{"compound": "Ba2PdSe", "space_group": "R-3m", "method": "LMBJ", "calculated band gap [eV]": 1.01}
{"compound": "Ti4C2GeZn", "space_group": "P-6m2", "system": "at the lattice parameters of Ti4C2GeSn", "method": "GGA-PBEsol", "calculated band gap [eV]": 0.00}
{"compound": "B2PSb", "space_group": "I-42d", "system": "at the lattice parameters of B2PAs", "method": "r²SCAN", "calculated band gap [eV]": 1.07}
{"compound": "MgTiO3", "space_group": "Cmcm", "system": "at the lattice parameters of MgSiO3", "method": "DD-r2SCANH", "calculated band gap [eV]": 3.72, "observed": "unstrained MgTiO3 (R-3): band gap 3.7 eV (298 K)"}